| formula | space group | case | method | remark | result |
|---|---|---|---|---|---|
| Cu3TeS3F | R3m | neutral Cu-on-S antisite, 32-atom cell, from the pure elements | DFT-r2SCAN | doubtful: it includes the strain energy of another functional's geometry | ΔE_f 1.73 eV |
| CrMoNb₆(100) slab | #139 | thickness t = 9.0 Å | DFT-HSE06 | doubtful: it includes the strain energy of another functional's geometry | specific surface energy 2.45 J m-2 |